DFT results

- w-AlN, nearest-neighbor V_N–Be_Al pair, charge +1, spin 1/2, about Cs symmetry, nucleus: Al with 4 N at 1.88 to 1.91 Å, 3.11 Å from the atom with the most spin: r²SCAN on HSE06 geometries (remark: the isotropic part lacks core polarization) isotropic ²⁷Al hyperfine coupling a 7.55 MHz, axial ²⁷Al hyperfine coupling b (A∥ = a + 2b) 0.30 MHz